Calculated properties

Crystal & Symmetry & Theory & Density of states within about 0.2 eV of the Fermi level [states/eV per atom] & Spin polarisation near the Fermi level [%] & Largest spin moment on one atom [μB] \\
\hline
V$_{3}$Te$_{4}$Se$_{2}$ & #156 & optB86b-vdW & 0.481 & -0.61 & 1.126 \\